We ran RPBE//rev-vdW-DF2 on MoF6* → MoF5* + F* on Mo(110) (remark: this method puts whole depositions too far uphill; an adsorbed state has a lower form, perhaps behind a barrier) and found that its reaction energy at infinite separation of the adsorbed species is -1.62 eV.